Computed values

CaHfO6Sc2 (space group R3) by r2SCAN → cohesive energy with SOC 7.02 eV per atom
Be2Mn (space group P6_3/mmc) by r2SCAN → density of states at the Fermi energy 0.19 per eV per atom
BrF2ISr2 (space group P4mm) by HSE06 → calculated energy band gap 5.7 eV
Cl5I2Mn2Rb3 (space group I4/mmm) by r2SCAN+U+rVV10 → formation energy relative to the convex hull 0.0 meV per atom, ρ 3.68 g/cm3, energy of formation including the spin-orbit interaction -1.806 eV per atom
CdCuF6Rh (space group P4_2nm) by r2SCAN shifted to the HSE06 gap → calculated offset of the absorption onset above the band gap 0.05 eV, direct optical absorption onset E_onset at 10 μm⁻¹ 1.62 eV, absorption coefficient at 589 nm from direct transitions 57 per μm, limiting efficiency of a 0.5-micrometre-thick solar cell based on the direct absorption spectrum 29.5 %
CuGeLiS3 (space group P2_1/m) by HSE06 → calculated minimum direct energy gap 1.12 eV, calculated electronic band gap E_g with SOC included 1.12 eV
C6H9NO4 (space group P2_12_12_1) by r2SCAN+rVV10 → m_h* along c 2.6 mₑ, hole mass along the a-axis 7.4 mₑ, m_h* (∥ b) 10 mₑ
Bi2GeHf6 (space group P-62m) by r2SCAN → real dielectric function ε_1(633 nm) 6.4, imaginary part of the dielectric constant at a wavelength of 633 nm 30